Simulation summary

GFN1-xTB (tight binding) predicts that B2PN in Pmc21 has a mixing enthalpy with respect to P63mc BN and P63mc BP of 373.1 meV per atom.